DFT results

crystal, space group, functional, remark, highest optical phonon frequency at Γ [cm^-1]
AgAu3Sn, C2/c, r2SCAN, without LO-TO splitting, 132